First-principles data

At the RPBE//rev-vdW-DF2 level, adsorbed O3 on Ru(0001) bearing 1.3 preadsorbed 1,1,1,5,5,5-hexafluoroacetylacetonate (hfac) groups per nm² (1.59 nm² cell, hfac: hexafluoroacetylacetonate) (remark: the same calculation in rev-vdW-DF2 missed its lab check on clean surfaces; an adsorbed state may be short-lived; only a state on top of the layer, and a chemisorbed one may have been missed; it may split as it lands) shows an adsorption energy E_ads (negative = bound) of 0.04 eV.
According to rev-vdW-DF2, Mo(CH2CHCH2)Cp(CO)2 adsorbed on Mo(110) precovered with 11.4 O per nm² (1.75 nm² surface supercell) (remark: this method missed its lab check on clean surfaces; the layer rearranges into a higher form than its reference, and a lower one may exist; the layer has a lower arrangement that the search missed) has an adsorption energy E_ads (negative = bound) of -1.57 eV.
According to optB88-vdW//rev-vdW-DF2, adsorbed O2 on Rh(211) bearing 1.7 preadsorbed 1,1,1,5,5,5-hexafluoroacetylacetonate (hfac) groups per nm² (1.78 nm² cell, hfac: hexafluoroacetylacetonate) (remark: the same calculation in rev-vdW-DF2 missed its lab check on clean surfaces; the layer has a lower arrangement that the search missed; the search may have missed a lower arrangement of the layer) has an adsorption energy E_ads (negative = bound) of -2.06 eV.
According to HSE06-D3//r²SCAN+rVV10, C2H6 adsorbed on bare monoclinic HfO2(001) (coverage 0.95 per nm², intact) (remark: the surface is metastable, as it has a lower form) has an adsorption energy (negative if bound) of -0.39 eV.
At the rev-vdW-DF2 level, adsorbed IrF6 on IrAl(110) (mixed Al/Ir termination, 15.6 Ir/nm² preadsorbed) (1.02 nm² surface supercell) (remark: this method missed its lab check on clean surfaces) shows an adsorption energy E_ads (negative = bound) of -2.40 eV.
According to optB88-vdW//rev-vdW-DF2, SiCl3OC(CH3)(CHC(CH3)(O)) adsorbed on Ni/Si-terminated NiSi(010) (axes b < a < c) (remark: the same calculation in rev-vdW-DF2 missed its lab check; a lower, chelated state may have been missed) has an adsorption energy E_ads (negative = bound) of -2.48 eV and an E_f vs. CH4(g), H2O(g), SiH4(g), HCl(g) and H2(g) of -0.20 eV.
At the ωB97M-V//r²SCAN+rVV10 level, acetic acid adsorbed on α-cristobalite SiO2(101) with 4.9 Si-H per nm² (0.61 intact molecules per nm²) (remark: not checked against measurements; at best metastable, as a reacted form is lower in r2SCAN+rVV10) shows an adsorption energy (negative if bound) of -0.42 eV.
At the rev-vdW-DF2//r²SCAN+rVV10 level, Pt(MeCp)Me3 adsorbed on Ge(100)-(2×1), with one OH and one H on each dimer, and every OH on the same side of the row (0.78 intact molecules per nm²) (remark: not checked against measurements) shows an adsorption energy (negative if bound) of -0.62 eV.
At the r²SCAN+rVV10//rev-vdW-DF2 level, CH3/RuAl(100) (Al termination, CO precoverage 11.2 nm⁻²) (1.07 nm² surface supercell) (remark: the same calculation in rev-vdW-DF2 missed its lab check on clean surfaces; the layer rearranges into a higher form than its reference, and a lower one may exist) shows an adsorption energy E_ads (negative = bound) of -1.11 eV and a change in adsorbate binding energy from the clean surface (positive = weakened, negative = strengthened) of 1.01 eV.